DFT results

compound; system; method; remark; relative energy (perovskite = 0) [meV per formula unit]
4H-type LaYO3; stress-free; PBEsol; "not checked against measurements; the 4H hexagonal cell is probably only metastable; the 4H hexagonal cell is partly reconstructed; the 4H hexagonal cell's phonons weren't tested"; 397.1